DFT results

Br substituting for N in free-standing single-layer h-BN | hybrid DFT (HSE06) (remark: such sites, shapes and spins missed their lab check) | total magnetic moment (spin only) in charge state +2 0.0 μB | shortest Br–B bond length, charge state +2 2.14 Å | Bader (QTAIM) charge of the Br atom, q = +2 -0.47 e | total magnetic moment (spin only) in charge state +1 1 μB | shortest Br–B bond length, charge state +1 2.04 Å | Bader (QTAIM) charge of the Br atom, q = +1 -0.51 e
extra Ti atom on the Se side of free-standing Janus monolayer MoSSe in the 2H phase | hybrid DFT (HSE06) (remark: the same atoms are lower as another defect; such sites, shapes and spins missed their lab check) | total magnetic moment (spin only) in charge state -1 5 μB | shortest Ti–Se bond length, charge state -1 2.45 Å | height of the Ti atom above the outermost atomic plane (q = -1) 1.53 Å | Bader (QTAIM) charge of the Ti atom, q = -1 0.94 e
an O vacancy with added NH near the interface of amorphous SiO2 on amorphous InGaZnO4, 1.2 Å into the amorphous InGaZnO4 from interface 2 | hybrid DFT (HSE06) (remark: one site in one model) | net spin magnetic moment in charge state +1 1 μB | largest atomic Hirshfeld spin population, on N, charge state +1 0.79 μB
interstitial H near the interfaces of HfO₂ on an interfacial SiO₂ layer on Si(110), 2.7 Å into the amorphous SiO2 from interface 4, the lower (110) face of Si against SiO2, bonded to 1 O at charge +1, bonded to 1 H at charge -1 | hybrid DFT (HSE06) (remark: one site in one model; the defect moves or rebonds away from this site) | net spin magnetic moment in charge state 0 1 μB | H–H bond length, the shortest bond of the H atom, in charge state 0 0.745 Å | intrinsic atomic orbital charge, H atom, q = 0 0.00 e | largest atomic Hirshfeld spin population, on Si, charge state 0 0.58 μB
Se on W's site in free-standing monolayer WSe2 (2H) under 4% biaxial tension | hybrid DFT (HSE06) (remark: such sites, shapes and spins missed their lab check) | total magnetic moment (spin only) in charge state +1 1 μB | total magnetic moment (spin only) in charge state 0 0.0 μB | total magnetic moment (spin only) in charge state -1 1 μB
Bi on Se's site in free-standing monolayer 2H-MoSe2 | hybrid DFT (HSE06) (remark: such sites, shapes and spins missed their lab check) | total magnetic moment (spin only) in charge state -1 0.0 μB | shortest Bi–Mo bond length, charge state -1 2.82 Å | Bader (QTAIM) charge of the Bi atom, q = -1 0.14 e
an O vacancy near the interface of HfO2 on Si(001), 5.2 Å into the amorphous HfO2 from interface 2, the lower (001) face of Si against HfO2, at a site bonded to 3 Hf | hybrid DFT (HSE06) (remark: one site in one model; the defect moves or rebonds away from this site) | net spin magnetic moment in charge state +2 0.00 μB | smallest Hf-Hf interatomic distance across the vacant site (charge state +2) 3.03 Å
oxygen vacancy near the a-HfO₂/a-In₃GaZn₂O₈ interface, 2.5 Å into the amorphous In3GaZn2O8 from interface 1, at a site bonded to 3 In + 1 Zn | hybrid DFT (HSE06) (remark: one site in one model) | net spin magnetic moment in charge state +2 0.00 μB | smallest In-In interatomic distance across the vacant site (charge state +2) 3.38 Å
O vacancy with added N near the amorphous Al₂O₃/amorphous InGaZnO₄ interface, 5.1 Å into the amorphous Al2O3 from interface 2 | hybrid DFT (HSE06) (remark: one site in one model) | net spin magnetic moment in charge state 0 1 μB | length of the shortest bond formed by the N atom, with Al, charge state 0 1.793 Å | intrinsic atomic orbital charge, N atom, q = 0 -0.78 e | largest atomic Hirshfeld spin population, on N, charge state 0 0.72 μB
O vacancy with 2 added F atoms near the amorphous Al₂O₃/amorphous InGaZn₄O₇ interface, 0.2 Å into the amorphous Al2O3 from interface 1 | hybrid DFT (HSE06) (remark: one site in one model) | net spin magnetic moment in charge state +2 0.00 μB
substitutional Te on the S site in freestanding 1T-ZrS₂ monolayer | hybrid DFT (HSE06) (remark: such sites, shapes and spins missed their lab check) | total magnetic moment (spin only) in charge state +2 0.0 μB | shortest Te–S bond length, charge state +2 2.44 Å | Bader (QTAIM) charge of the Te atom, q = +2 -0.10 e | total magnetic moment (spin only) in charge state +1 1 μB | shortest Te–Zr bond length, charge state +1 2.99 Å | Bader (QTAIM) charge of the Te atom, q = +1 -0.50 e
intralayer In interstitial in free-standing monolayer InSe | hybrid DFT (HSE06) (remark: the same atoms are lower as another defect; such sites, shapes and spins missed their lab check) | total magnetic moment (spin only) in charge state +2 1 μB | total magnetic moment (spin only) in charge state +1 0.0 μB | total magnetic moment (spin only) in charge state 0 1 μB | total magnetic moment (spin only) in charge state -1 0.0 μB
single O₂ molecule on suspended graphene with a one-ring hexavacancy whose 6 edge carbons are substituted by nitrogen, in its physisorption well | RPBE-D3(0) on r2SCAN+rVV10 geometries | total spin moment M_s 2 μB
C vacancy with 3 N in place of 3 Si beside it near the interface of SiO2 on the polar faces of 4H-SiC, 3.8 Å into the 4H-SiC from interface 1, the Si face, (0001), of 4H-SiC against SiO2 | hybrid DFT (HSE06) (remark: one site in one model) | net spin magnetic moment in charge state -1 0.00 μB
Se substitutional at the Ga site of freestanding single-layer GaSe | hybrid DFT (HSE06) (remark: such sites, shapes and spins missed their lab check) | total magnetic moment (spin only) in charge state +1 0.0 μB | total magnetic moment (spin only) in charge state 0 1 μB | total magnetic moment (spin only) in charge state -1 0.0 μB | total magnetic moment (spin only) in charge state -2 1 μB
an O vacancy near the interface of Al2O3 on Al0.25Ga0.75N(0001), 3.6 Å into the amorphous Al2O3 from interface 1, the Ga face, (0001), of Al0.25Ga0.75N against Al2O3, at a site bonded to 3 Al | hybrid DFT (HSE06) (remark: one site in one model) | net spin magnetic moment in charge state +2 0.00 μB | smallest Al-Al interatomic distance across the vacant site (charge state +2) 3.53 Å